Simulation summary

## amorphous SiO2 with 4.1 Si-CH3 per nm², O atom (in C7H6O; bonded to C, and to Si of the surface) of reacted benzaldehyde (turned into C8H9O (with CH3 from the slab, on Si)), coverage 0.69 per nm²
r2SCAN on r2SCAN+rVV10 geometries results
remark: one small patch, and a learned potential made the glass; other products may be lower
ground-state partial charge on O from Bader analysis: -1.40 e
Bader charge of O with the core hole (hole charge included): -0.79 e
change in adsorbate Bader electron population from the ground state to the core-hole state (overestimates electron transfer): 0.31

## clean surface of HfO2 in the amorphous phase, surface O atom (bonded to 3 Hf; 2.7 Å below the surface's top heavy atom; one of 11 alike)
r2SCAN on r2SCAN+rVV10 geometries results
remark: one small patch, and a learned potential made the glass
ground-state partial charge on O from Bader analysis: -1.32 e
Bader charge of O with the core hole (hole charge included): -0.79 e
range (max − min) of O 1s shifts over like atoms in the initial-state approximation: 0.83 eV

## hydroxylated monoclinic ZrO2(-111) surface (4.5 bridging OH/nm²), surface O atom (bonded to 2 Zr, and to Si of the adsorbate; 0.3 Å below the adsorbate-free surface's top heavy atom) beside the adsorbed product of the step O-H* + SiH2(NEt2)2 → O-SiH2(NEt2)* + HNEt2, coverage 0.75 per nm²
r2SCAN on r2SCAN+rVV10 geometries results
remark: the product may have lower forms
ground-state partial charge on O from Bader analysis: -1.52 e
Bader charge of O with the core hole (hole charge included): -0.89 e

## clean surface of InGaZnO4 in the amorphous phase, surface O atom (bonded to Ga, and to Ti of the adsorbate; 0.3 Å above the adsorbate-free surface's top heavy atom) beside reacted Ti(NMe2)4 (split into C6H18N3Ti (on O and Zn) and C2H6N (on Ga)), coverage 0.86 per nm²
r2SCAN on r2SCAN+rVV10 geometries results
remark: one small patch, and a learned potential made the glass; other products may be lower
ground-state partial charge on O from Bader analysis: -1.15 e
Bader charge of O with the core hole (hole charge included): -0.72 e

## α-aluminum oxide (R-3c, no. 167), carbon–carbon defect pair (C_Al–C_O), charge -1
r2SCAN results
q_Bader(O) averaged over 2 atoms 1.9 Å from the defect center: -1.41 e
net Bader charge of one aluminum atom located 2.3 Å from the centre of the defect: 2.47 e
net Bader charge of one aluminum atom located 2.4 Å from the centre of the defect: 2.49 e
net Bader charge of one aluminum atom located 2.5 Å from the centre of the defect: 2.49 e
q_Bader(O) averaged over 3 atoms 2.7 Å from the defect center: -1.67 e
q_Bader(O) averaged over 2 atoms 2.8 Å from the defect center: -1.66 e

## magnesium oxide (Fm-3m, no. 225), germanium at the magnesium position (Ge_Mg), charge +2
r2SCAN results
q_Bader(O) averaged over 6 atoms 1.9 Å from the defect center: -1.55 e
q_Bader(Mg) averaged over 9 atoms 3.0 Å from the defect center: 1.67 e
q_Bader(Mg) averaged over 2 atoms 4.3 Å from the defect center: 1.68 e

## clean Mo(110), O atom (in CO; bonded to C, and to 2 Mo of the surface) of the adsorbed product of the step CoCp(CO)2 → Co(C5H5)(CO)* + CO*, coverage 0.89 per nm²
r2SCAN on r2SCAN+rVV10 geometries results
remark: the product may have lower forms
ground-state partial charge on O from Bader analysis: -1.20 e
Bader charge of O with the core hole (hole charge included): -0.79 e
change in adsorbate Bader electron population from the ground state to the core-hole state (overestimates electron transfer): 0.87

## rutile tin dioxide (P42/mnm, no. 136), hafnium at the tin position (Hf_Sn), charge 0, atom: O with 2 Sn at 2.05 to 2.07 Å and 1 Hf at 2.08 Å, 2.1 Å from the defect
r2SCAN results
ground-state q_Bader(O): -1.30 e
Δq_Bader(O) relative to the pristine bulk: -0.01 e

## gaseous tetraethoxygermane (Ge(OEt)4), O atom (bonded to C and Ge; one of 4 alike), isolated molecule
r2SCAN on r2SCAN+rVV10 geometries results
ground-state partial charge on O from Bader analysis: -1.20 e
Bader charge of O with the core hole (hole charge included): -0.69 e